DFT results

Crystal; System; Method; Remark; Core-level C 1s binding energy (from the vacuum level of the adsorbate-free surface, calibrated to one measured line) [eV]
hydroxylated α-Al2O3(1-102), with 4.1 terminal OH and 4.1 bridging OH per nm²; "C atom (in C2H6Al; bonded to 3 H and Al) of reacted AlMe3 (split into C2H6Al (on Al and O) and CH3 (on Al)), coverage 0.82 per nm²"; PBEsol ΔSCF on r2SCAN+rVV10 geometries; "its lab check passed, but had no case like this; other products may be lower"; 288.54
bare β-Si3N4(0001); "C atom (bonded to 3 C and N; C-C 1.53 Å, C-N 1.56 Å) of intact adsorbed SiH2(NHtBu)2, coverage 0.67 per nm²"; r2SCAN ΔSCF on r2SCAN+rVV10 geometries; "its lab check passed, but had no case like this; the surface is metastable, as it has a lower form; partly dissociated, with a bond stretched by over 18%; at best metastable, as a reacted form is lower"; 292.10
clean monoclinic ZrO2(-111) slab; "C atom (bonded to 2 H, C and Ga; C-C 1.53 Å, C-Ga 2.00 Å) of intact adsorbed GaEt3, coverage 0.75 × 10¹⁴ cm⁻²"; HSE06 ΔSCF on r2SCAN+rVV10 geometries; its lab check passed, but had no case like this; 288.60
hydroxylated monoclinic HfO2(-111), with 2.3 terminal OH and 2.3 bridging OH per nm²; "C atom (in C2H6Al; bonded to 3 H and Al, and to Hf of the surface) of the adsorbed product of the step O-H* + AlMe3 → O-AlMe2* + CH4, coverage 0.76 per nm²"; PBEsol ΔSCF on r2SCAN+rVV10 geometries; "its lab check passed, but had no case like this; the product may have lower forms"; 288.72